Task: estimate the r2SCAN+rVV10 with HSE06 band edges result for ZnTe(110) [F-43m] on top of As2Se3(010) [P2_1/c].
Answer: barrier height for holes going from ZnTe to As2Se3 0.666 eV and barrier height for electrons going from As2Se3 to ZnTe 0.735 eV

Task: estimate the r2SCAN+rVV10 with HSE06 band edges result for CuBS2(101) [I-42d] on top of Ba2ZnBi2(010) [Ibam].
Answer: barrier height for holes going from CuBS2 to Ba2ZnBi2 -1.73 eV and barrier height for electrons going from Ba2ZnBi2 to CuBS2 0.970 eV

Task: estimate the r2SCAN+rVV10 with HSE06 band edges result for Cu3NbSe4(110) [P-43m] on top of La2Si2O7(011) [P2_1/c].
Answer: barrier height for holes going from Cu3NbSe4 to La2Si2O7 1.30 eV and barrier height for electrons going from La2Si2O7 to Cu3NbSe4 -3.50 eV

Task: estimate the r2SCAN+rVV10 with HSE06 band edges result for Dy2O3(110) [Ia-3] on top of ZnTe(110) [F-43m] (remark: 4f levels left out).
Answer: barrier height for holes going from Dy2O3 to ZnTe -1.54 eV and barrier height for electrons going from ZnTe to Dy2O3 1.92 eV

Task: estimate the r2SCAN+rVV10 with HSE06 band edges result for F-43m AlP(100) on Cmc21 SrBi2Ta2O9(100).
Answer: barrier height for holes going from AlP to SrBi2Ta2O9 2.08 eV and barrier height for electrons going from SrBi2Ta2O9 to AlP 0.606 eV

Q: What does r2SCAN+rVV10 with HSE06 band edges give for F-43m AlAs(100) on I-42d SiO2(001), fit 2?
A: The barrier height for holes going from AlAs to SiO2 is 4.27 eV and the barrier height for electrons going from SiO2 to AlAs is -1.57 eV.

Task: estimate the r2SCAN+rVV10 with HSE06 band edges result for GdScO3(110) [Pnma] on top of WS2(0001) [P6_3/mmc] (remark: 4f levels left out).
Answer: barrier height for holes going from GdScO3 to WS2 -0.629 eV and barrier height for electrons going from WS2 to GdScO3 4.15 eV

Q: What does r2SCAN+rVV10 with HSE06 band edges give for BeTe(110) [F-43m] on top of NaCl(110) [Fm-3m], fit 4?
A: The barrier height for holes going from BeTe to NaCl is 4.45 eV and the barrier height for electrons going from NaCl to BeTe is 0.147 eV.

Task: estimate the r2SCAN+rVV10 with HSE06 band edges result for SrSe(100) [Fm-3m] on top of RbH(100) [Fm-3m].
Answer: barrier height for holes going from SrSe to RbH 0.104 eV and barrier height for electrons going from RbH to SrSe -0.858 eV

Task: estimate the r2SCAN+rVV10 with HSE06 band edges result for RbTbSe2(10-14) [R-3m] on top of InP(110) [F-43m] (remark: 4f levels left out).
Answer: barrier height for holes going from RbTbSe2 to InP -0.125 eV and barrier height for electrons going from InP to RbTbSe2 1.03 eV

Task: estimate the r2SCAN+rVV10 with HSE06 band edges result for CaCd2P2(0001) [P-3m1] on top of CdSe(10-10) [P6_3mc].
Answer: barrier height for holes going from CaCd2P2 to CdSe 0.683 eV and barrier height for electrons going from CdSe to CaCd2P2 0.844 eV

Task: estimate the r2SCAN+rVV10 with HSE06 band edges result for ScAlO3(001) [Pnma] on top of Y2O3(110) [Ia-3].
Answer: barrier height for holes going from ScAlO3 to Y2O3 0.128 eV and barrier height for electrons going from Y2O3 to ScAlO3 0.985 eV